Computed values

Task: estimate the RPBE result for Ti diffusion along the Σ9 (114)[1-10] symmetric tilt grain boundary in bcc W (remark: the same calculation in r2SCAN missed its lab check).
Answer: diffusion barrier of the Ti_WV_W pair along [1$\bar{1}$0] 2.36 eV, diffusion barrier of the Ti_WV_W pair along [22$\bar{1}$] 2.56 eV, migration activation energy E$_{m}$ of interstitial(cy) Ti parallel to [1$\bar{1}$0] 1.59 eV and migration activation energy E$_{m}$ of interstitial(cy) Ti parallel to [22$\bar{1}$] 2.42 eV